At the DFT-r2SCAN level, amorphous Fe75Ta16W9 (remark: a learned potential made the glass) shows a constant-volume specific heat (harmonic approximation, 100 K) of 0.167 kJ/(kg K), a constant-volume specific heat (harmonic approximation, 150 K) of 0.219 kJ/(kg K), a constant-volume specific heat (harmonic approximation, 200 K) of 0.244 kJ/(kg K), a constant-volume specific heat (harmonic approximation, 250 K) of 0.258 kJ/(kg K), a constant-volume specific heat (harmonic approximation, 300 K) of 0.266 kJ/(kg K) and a constant-volume specific heat (harmonic approximation, 400 K) of 0.274 kJ/(kg K).
According to r²SCAN+rVV10, amorphous 68.4TiO2-26.3HfO2-5.3Y2O3 (mol%) (remark: a learned potential made the glass) has a constant-volume specific heat (harmonic approximation, 100 K) of 0.177 kJ/(kg K), a constant-volume specific heat (harmonic approximation, 150 K) of 0.280 kJ/(kg K), a constant-volume specific heat (harmonic approximation, 200 K) of 0.362 kJ/(kg K), a constant-volume specific heat (harmonic approximation, 250 K) of 0.423 kJ/(kg K), a constant-volume specific heat (harmonic approximation, 300 K) of 0.468 kJ/(kg K) and a constant-volume specific heat (harmonic approximation, 400 K) of 0.527 kJ/(kg K).
According to r²SCAN+rVV10, amorphous 48.1Ta2O5-40ZrO2-11.9SiO2 (mol%) (remark: a learned potential made the glass) has a constant-volume specific heat (harmonic approximation, 100 K) of 0.140 kJ/(kg K), a constant-volume specific heat (harmonic approximation, 150 K) of 0.208 kJ/(kg K), a constant-volume specific heat (harmonic approximation, 200 K) of 0.262 kJ/(kg K), a constant-volume specific heat (harmonic approximation, 250 K) of 0.302 kJ/(kg K), a constant-volume specific heat (harmonic approximation, 300 K) of 0.333 kJ/(kg K) and a constant-volume specific heat (harmonic approximation, 400 K) of 0.374 kJ/(kg K).
According to r²SCAN+rVV10, amorphous 57HfO2-43BaO (mol%) (remark: a learned potential made the glass) has a constant-volume specific heat (harmonic approximation, 500 K) of 0.316 kJ/(kg K) and a constant-volume specific heat (harmonic approximation, 600 K) of 0.324 kJ/(kg K).
According to r²SCAN+rVV10, amorphous 88TiO2-12SrO (mol%) (remark: a learned potential made the glass) has a constant-volume specific heat (harmonic approximation, 500 K) of 0.765 kJ/(kg K) and a constant-volume specific heat (harmonic approximation, 600 K) of 0.793 kJ/(kg K).
According to DFT-r2SCAN, amorphous Co73B22Sc5 (remark: a learned potential made the glass) has a constant-volume specific heat (harmonic approximation, 100 K) of 0.230 kJ/(kg K), a constant-volume specific heat (harmonic approximation, 150 K) of 0.327 kJ/(kg K), a constant-volume specific heat (harmonic approximation, 200 K) of 0.386 kJ/(kg K), a constant-volume specific heat (harmonic approximation, 250 K) of 0.423 kJ/(kg K), a constant-volume specific heat (harmonic approximation, 300 K) of 0.448 kJ/(kg K) and a constant-volume specific heat (harmonic approximation, 400 K) of 0.477 kJ/(kg K).
At the r²SCAN+rVV10 level, amorphous Si0.67La0.33O0.937N0.599 (remark: a learned potential made the glass) shows a constant-volume specific heat (harmonic approximation, 500 K) of 0.592 kJ/(kg K) and a constant-volume specific heat (harmonic approximation, 600 K) of 0.624 kJ/(kg K).
According to r²SCAN+rVV10, amorphous Si0.59Sr0.33Ca0.08O0.651N0.626 (remark: a learned potential made the glass) has a constant-volume specific heat (harmonic approximation, 500 K) of 0.694 kJ/(kg K) and a constant-volume specific heat (harmonic approximation, 600 K) of 0.730 kJ/(kg K).
At the DFT-r2SCAN level, amorphous Fe42Co34B24 (remark: a learned potential made the glass) shows a constant-volume specific heat (harmonic approximation, 500 K) of 0.507 kJ/(kg K) and a constant-volume specific heat (harmonic approximation, 600 K) of 0.517 kJ/(kg K).
According to r²SCAN+rVV10, amorphous 45.8Al2O3-47.3HfO2-6.9Ta2O5 (mol%) (remark: a learned potential made the glass) has a constant-volume specific heat (harmonic approximation, 100 K) of 0.143 kJ/(kg K), a constant-volume specific heat (harmonic approximation, 150 K) of 0.230 kJ/(kg K), a constant-volume specific heat (harmonic approximation, 200 K) of 0.304 kJ/(kg K), a constant-volume specific heat (harmonic approximation, 250 K) of 0.363 kJ/(kg K), a constant-volume specific heat (harmonic approximation, 300 K) of 0.409 kJ/(kg K) and a constant-volume specific heat (harmonic approximation, 400 K) of 0.470 kJ/(kg K).
At the r²SCAN+rVV10 level, amorphous 7.3Bi2O3-4.5Al2O3-88.3TeO2 (mol%) (remark: a learned potential made the glass) shows a constant-volume specific heat (harmonic approximation, 500 K) of 0.407 kJ/(kg K) and a constant-volume specific heat (harmonic approximation, 600 K) of 0.419 kJ/(kg K).
At the r²SCAN+rVV10 level, amorphous C81H19 at 2.819 g/cm³ (remark: a learned potential made the glass; the glass is under strong stress) shows a constant-volume specific heat (harmonic approximation, 100 K) of 0.0700 kJ/(kg K), a constant-volume specific heat (harmonic approximation, 150 K) of 0.188 kJ/(kg K), a constant-volume specific heat (harmonic approximation, 200 K) of 0.343 kJ/(kg K), a constant-volume specific heat (harmonic approximation, 250 K) of 0.517 kJ/(kg K), a constant-volume specific heat (harmonic approximation, 300 K) of 0.697 kJ/(kg K) and a constant-volume specific heat (harmonic approximation, 400 K) of 1.04 kJ/(kg K).
At the r²SCAN+rVV10 level, amorphous 84HfO2-16ZrO2 (mol%) (remark: a learned potential made the glass) shows a constant-volume specific heat (harmonic approximation, 500 K) of 0.340 kJ/(kg K) and a constant-volume specific heat (harmonic approximation, 600 K) of 0.351 kJ/(kg K).
According to DFT-r2SCAN, amorphous Fe43Co36B21 (remark: a learned potential made the glass) has a constant-volume specific heat (harmonic approximation, 100 K) of 0.226 kJ/(kg K), a constant-volume specific heat (harmonic approximation, 150 K) of 0.326 kJ/(kg K), a constant-volume specific heat (harmonic approximation, 200 K) of 0.387 kJ/(kg K), a constant-volume specific heat (harmonic approximation, 250 K) of 0.426 kJ/(kg K), a constant-volume specific heat (harmonic approximation, 300 K) of 0.451 kJ/(kg K) and a constant-volume specific heat (harmonic approximation, 400 K) of 0.480 kJ/(kg K).
According to r²SCAN+rVV10, amorphous 41.5Ta2O5-46.2SiO2-6.2Al2O3-6.2La2O3 (mol%) (remark: a learned potential made the glass) has a constant-volume specific heat (harmonic approximation, 100 K) of 0.152 kJ/(kg K), a constant-volume specific heat (harmonic approximation, 150 K) of 0.223 kJ/(kg K), a constant-volume specific heat (harmonic approximation, 200 K) of 0.280 kJ/(kg K), a constant-volume specific heat (harmonic approximation, 250 K) of 0.324 kJ/(kg K), a constant-volume specific heat (harmonic approximation, 300 K) of 0.359 kJ/(kg K) and a constant-volume specific heat (harmonic approximation, 400 K) of 0.408 kJ/(kg K).
At the r²SCAN+rVV10 level, amorphous Si0.44Al0.33Ca0.23O0.642N0.642 (remark: a learned potential made the glass) shows a constant-volume specific heat (harmonic approximation, 500 K) of 0.937 kJ/(kg K) and a constant-volume specific heat (harmonic approximation, 600 K) of 0.990 kJ/(kg K).
At the r²SCAN+rVV10 level, amorphous 33.3B2O3-66.7SiO2 (mol%) (remark: a learned potential made the glass; the cells have voids) shows a constant-volume specific heat (harmonic approximation, 100 K) of 0.301 kJ/(kg K), a constant-volume specific heat (harmonic approximation, 150 K) of 0.450 kJ/(kg K), a constant-volume specific heat (harmonic approximation, 200 K) of 0.582 kJ/(kg K), a constant-volume specific heat (harmonic approximation, 250 K) of 0.696 kJ/(kg K), a constant-volume specific heat (harmonic approximation, 300 K) of 0.796 kJ/(kg K) and a constant-volume specific heat (harmonic approximation, 400 K) of 0.956 kJ/(kg K).
At the r²SCAN+rVV10 level, amorphous 78SiO2-22ZrO2 (mol%) (remark: a learned potential made the glass) shows a constant-volume specific heat (harmonic approximation, 100 K) of 0.235 kJ/(kg K), a constant-volume specific heat (harmonic approximation, 150 K) of 0.364 kJ/(kg K), a constant-volume specific heat (harmonic approximation, 200 K) of 0.471 kJ/(kg K), a constant-volume specific heat (harmonic approximation, 250 K) of 0.559 kJ/(kg K), a constant-volume specific heat (harmonic approximation, 300 K) of 0.632 kJ/(kg K) and a constant-volume specific heat (harmonic approximation, 400 K) of 0.741 kJ/(kg K).
According to r²SCAN+rVV10, amorphous 52.6GeO2-42.1ZnO-5.3Al2O3 (mol%) (remark: a learned potential made the glass) has a constant-volume specific heat (harmonic approximation, 500 K) of 0.617 kJ/(kg K) and a constant-volume specific heat (harmonic approximation, 600 K) of 0.641 kJ/(kg K).
According to r²SCAN+rVV10, amorphous 21.3Ga2O3-20.6In2O3-41.1SnO2-17ZnO (mol%) (remark: a learned potential made the glass) has a constant-volume specific heat (harmonic approximation, 500 K) of 0.475 kJ/(kg K) and a constant-volume specific heat (harmonic approximation, 600 K) of 0.490 kJ/(kg K).
According to r²SCAN+rVV10, amorphous 57ZnO-18.3HfO2-17.2SnO2-7.5In2O3 (mol%) (remark: a learned potential made the glass) has a constant-volume specific heat (harmonic approximation, 100 K) of 0.176 kJ/(kg K), a constant-volume specific heat (harmonic approximation, 150 K) of 0.254 kJ/(kg K), a constant-volume specific heat (harmonic approximation, 200 K) of 0.312 kJ/(kg K), a constant-volume specific heat (harmonic approximation, 250 K) of 0.355 kJ/(kg K), a constant-volume specific heat (harmonic approximation, 300 K) of 0.386 kJ/(kg K) and a constant-volume specific heat (harmonic approximation, 400 K) of 0.423 kJ/(kg K).
According to r²SCAN+rVV10, amorphous C57B35Si8 at 2.946 g/cm³ (remark: a learned potential made the glass; the glass is under strong stress) has a constant-volume specific heat (harmonic approximation, 500 K) of 1.31 kJ/(kg K) and a constant-volume specific heat (harmonic approximation, 600 K) of 1.46 kJ/(kg K).
According to r²SCAN+rVV10, amorphous Si0.93Al0.07O0.587N0.919 (remark: a learned potential made the glass) has a constant-volume specific heat (harmonic approximation, 100 K) of 0.185 kJ/(kg K), a constant-volume specific heat (harmonic approximation, 150 K) of 0.338 kJ/(kg K), a constant-volume specific heat (harmonic approximation, 200 K) of 0.478 kJ/(kg K), a constant-volume specific heat (harmonic approximation, 250 K) of 0.600 kJ/(kg K), a constant-volume specific heat (harmonic approximation, 300 K) of 0.703 kJ/(kg K) and a constant-volume specific heat (harmonic approximation, 400 K) of 0.859 kJ/(kg K).
At the DFT-r2SCAN level, amorphous Ta62Si23B8Ni7 (remark: a learned potential made the glass) shows a constant-volume specific heat (harmonic approximation, 100 K) of 0.114 kJ/(kg K), a constant-volume specific heat (harmonic approximation, 150 K) of 0.145 kJ/(kg K), a constant-volume specific heat (harmonic approximation, 200 K) of 0.163 kJ/(kg K), a constant-volume specific heat (harmonic approximation, 250 K) of 0.174 kJ/(kg K), a constant-volume specific heat (harmonic approximation, 300 K) of 0.181 kJ/(kg K) and a constant-volume specific heat (harmonic approximation, 400 K) of 0.189 kJ/(kg K).